- Ru(0001)-p(2×2)-O (θ = 1/4, hcp sites), surface Ru atom (bonded to O and 9 Ru, and to Ru of the adsorbate; 1.1 Å below the adsorbate-free surface's top heavy atom) beside the adsorbed product of the step RuCp2 → Ru(C5H5)* + C5H5*, adsorbed at a surface density of 0.99 × 10¹⁴ per cm²: r2SCAN+rVV10 (remark: the product may have lower forms) Ru–O bond length 2.01 angstrom, lower end of the Ru–Ru bond-length range 2.59 angstrom, largest bond length d(Ru–Ru) 2.82 angstrom, d(Ru–Ru) to the adsorbate 2.64 angstrom